Computed values

Calculations on a substitutional As impurity at the N site (As_N) (site 2 of 2) in CNNb2 in P-6m2 (1 out of 12) with HSE06 hybrid DFT yield a density of states within about 0.4 eV of the Fermi level of 0.400 states/eV per atom.
With DFT (PBEsol), we obtain for a neutral missing La atom (v_La) in Ca2LaRuSr in P4/mmm (30-atom simulation cell) a density of states within about 0.4 eV of the Fermi level of 0.878 states/eV per atom.
With HSE12, we obtain for a neutral missing Zr atom (v_Zr) (next to 6 N) in CN4NbZr4 in R-3m (30-atom simulation cell) a density of states within about 0.4 eV of the Fermi level of 0.172 states/eV per atom.
Calculations on a neutral missing Ga atom (v_Ga) (5-fold site) in FeGa12Y4 in Im-3m (34-atom simulation cell) with HSE06 hybrid DFT yield a density of states within about 0.4 eV of the Fermi level of 0.264 states/eV per atom, a spin polarisation near the Fermi level of -6.39 % and a largest spin moment on one atom of 2.922 μB.
Calculations on Co2Ir3Mo in P-1 with vdW-DF-cx yield a density of states within about 0.4 eV of the Fermi level of 1.113 states/eV per atom, a spin polarisation near the Fermi level of -15.59 % and a largest spin moment on one atom of 0.866 μB.
Calculations on a neutral missing Ga atom (v_Ga) in Ca2Ga6La in P-31m (54-atom simulation cell) with HSE06 hybrid DFT yield a density of states within about 0.4 eV of the Fermi level of 0.397 states/eV per atom.
With DFT (PBEsol), we obtain for a substitutional Mo impurity at the Nb site (Mo_Nb) in C2Nb2Ta in R-3m (1 out of 14) a density of states within about 0.4 eV of the Fermi level of 0.423 states/eV per atom.
With HISS, we obtain for BiTi3 in C2 a density of states within about 0.4 eV of the Fermi level of 0.518 states/eV per atom.
Calculations on a substitutional Sr impurity at the Ca site (Sr_Ca) in BiCaPd6 in P4/mmm (1 out of 4) with r2SCAN meta-GGA yield a density of states within about 0.4 eV of the Fermi level of 0.450 states/eV per atom.
Calculations on In substituting for Si (next to 4 Ir and 1 Si) in La2Ir3RhSi4 in C222 (1 in 12) with rMGGAC yield a density of states within about 0.4 eV of the Fermi level of 0.383 states/eV per atom.
With SOGGA, we obtain for a substitutional Ba impurity at the Sr site (Ba_Sr) in Ca2NSrZn in Pmmm (1 out of 6) a density of states within about 0.4 eV of the Fermi level of 0.721 states/eV per atom.
With r2SCAN meta-GGA, we obtain for a substitutional Ni impurity at the Pd site (Ni_Pd) (next to 4 La and 8 Pd) in BiLaPd6 in P4/mmm (1 out of 24) a density of states within about 0.4 eV of the Fermi level of 0.376 states/eV per atom.
Calculations on ordered Hf0.5Zr0.5Sb0.5As0.5 in P-3m1 with optB88-vdW yield a density of states within about 0.4 eV of the Fermi level of 0.317 states/eV per atom.
Calculations on a substitutional Pt impurity at the Ni site (Pt_Ni) in nickel monoaluminide in I41/amd (1 out of 18) with HSE06 hybrid DFT yield a density of states within about 0.4 eV of the Fermi level of 0.173 states/eV per atom.
With DFT (PBEsol), we obtain for a neutral missing W atom (Va_W) in Si6TiVW in P2 (36-atom simulation cell) a density of states within about 0.4 eV of the Fermi level of 0.361 states/eV per atom.
With r2SCAN+D3(BJ), we obtain for B4Ta3 in Immm a density of states within about 0.4 eV of the Fermi level of 0.256 states/eV per atom.
With r2SCAN+SOC, we obtain for Cd substituting for In (site 1 of 5) in Ca3In12Sn in P4/mmm (1 in 24) a density of states within about 0.4 eV of the Fermi level of 0.446 states/eV per atom.
With DFT (PBEsol), we obtain for AuCrPt2 in P4/mmm a density of states within about 0.4 eV of the Fermi level of 0.847 states/eV per atom, a spin polarisation near the Fermi level of 73.97 % and a largest spin moment on one atom of 3.026 μB.
With DFT-LDA, we obtain for Hf4IrMn3 in Pmmm a density of states within about 0.4 eV of the Fermi level of 1.022 states/eV per atom, a spin polarisation near the Fermi level of -18.31 % and a largest spin moment on one atom of 0.322 μB.
With DFT (PBEsol), we obtain for a substitutional Ga impurity at the In site (Ga_In) (10-fold site) in Ba4In6Sr in P-6m2 (1 out of 18) a density of states within about 0.4 eV of the Fermi level of 0.695 states/eV per atom.
Calculations on Nb substituting for Hf in HfTa3C2 in P-3m1 (1 in 6) with rMS-RPBEl yield a density of states within about 0.4 eV of the Fermi level of 0.480 states/eV per atom.
Calculations on Pt6CoAl2 in Fmmm with SOGGA yield a density of states within about 0.4 eV of the Fermi level of 0.761 states/eV per atom, a spin polarisation near the Fermi level of -37.72 % and a largest spin moment on one atom of 1.549 μB.
Calculations on Y2CrFe3Co2C2 in Fmmm with HSE06 hybrid DFT (remark: doubtful: the cell isn't fully relaxed) yield a density of states within about 0.4 eV of the Fermi level of 0.290 states/eV per atom, a spin polarisation near the Fermi level of -47.71 %, a largest spin moment on one atom of 2.943 μB and an energy of mixing from YFe2CoC and YCr2CoC in the P4/mmm structure of 26.55 meV/atom.
With DFT (PBEsol), we obtain for a substitutional Hf impurity at the Zr site (Hf_Zr) in Cu2SnZr in P63/mmc (1 out of 8) a density of states within about 0.4 eV of the Fermi level of 0.301 states/eV per atom.